Q: What does r2SCAN+D3(BJ)-ATM give for V_Sc^× (site 3 of 3) in AlSc6N7 (C2/m, monoclinic) (42-atom cell)?
A: The theoretical widest gap near the Fermi level is 1.016 eV and the theoretical gap between filled and empty levels is 0.000 eV.

Q: What does r2SCAN+SOC give for In2La6N (Fm-3m, cubic)?
A: The energy of formation is -0.69 eV per atom.

Q: What does GGA-PBEsol give for AlTa2C (Cmcm, orthorhombic)?
A: The density of states within about 0.4 eV of the Fermi level is 0.335 states/eV per atom.

Q: What does optPBE-vdW give for Ti_Co in B2 FeCo (Pm-3m, cubic) (1 in 16) (remark: doubtful: it includes the strain energy of another functional's geometry)?
A: The substitution energy is -0.35 eV.